DFT results

compound, symmetry, functional, volume per atom [A^3/atom]
ordered CuSn0.5Si0.5S2, P3_121, r²SCANh, 20.2